DFT results

Calculations on the reaction Ru(CH2CHCH2)2(cod)(g) + 3 CH3CH(CH3)OH(g) → Ru(s) + 3 CH3C(CH3)O(g) + 14/3 CH3CHCH2(g) (cod: 1,5-cyclooctadiene) with RPBE//rev-vdW-DF2 (remark: this method missed its lab check, putting depositions too far uphill) yield an electronic energy of reaction of -1.18 eV, a free energy of reaction, ΔGr, at 200 °C and a partial pressure of 1 bar for each gas of -5.51 eV, a free energy of reaction, ΔGr, at 300 °C and a partial pressure of 1 bar for each gas of -6.33 eV and a free energy of reaction, ΔGr, at 400 °C and a partial pressure of 1 bar for each gas of -7.13 eV.